Calculated properties

Q: What does r2SCAN+rVV10 give for TmRbSiSe4 in P21/m?
A: The effective electron mass in the b direction is 0.41 mₑ, the conduction-band effective mass along a is 0.61 mₑ and the effective mass of electrons along the ab-plane normal is 23 mₑ.

Task: estimate the r2SCAN+U result for K6CuSi2O8 in P-1.
Answer: average K Bader charge 0.85 e, average Cu Bader charge 1.04 e, average Si Bader charge 3.27 e and average O Bader charge -1.58 e

Q: What does r2SCAN+rVV10 give for C22H32N2O5 in P1?
A: The hole effective mass along a is 2.2 mₑ.

Q: What does r2SCAN give for calcium aluminum nitride (Ca3AlN3) in P21/c?
A: The second-order elastic constant C11 is 184 GPa, the second-order elastic constant C12 is 55.8 GPa, the second-order elastic constant C13 is 84.2 GPa, the second-order elastic constant C22 is 178 GPa, the second-order elastic constant C23 is 58.9 GPa and the second-order elastic constant C33 is 167 GPa.

Q: What does r2SCAN+rVV10 give for Tl2AmP2S7 in C2/m?
A: The Am spin moment magnitude (with SOC) is 5.71 μB.

Task: estimate the r2SCAN result for sodium cadmium fluoride (Na2CdF4) in Pbam.
Answer: average Na Bader charge 0.90 e, average Cd Bader charge 1.47 e and average F Bader charge -0.82 e

Q: What does r2SCAN+U shifted to the HSE06 gap give for titanium vanadium oxide (TiVO4) in P21/c?
A: The refractive index in the long-wavelength limit is 2.41, the high-frequency dielectric constant is 5.82, the index of refraction at 589 nm is 2.61, the zero-frequency electronic birefringence Δn(0) is 0.170, the Δn at 589 nm is 0.258 and the absorption threshold for vertical transitions at α = 1 μm⁻¹ is 2.39 eV.

Task: estimate the r2SCAN result for MoRu3 in Pmmn.
Answer: closest Mo–Ru contact distance 2.63 Å and closest Ru–Ru contact distance 2.67 Å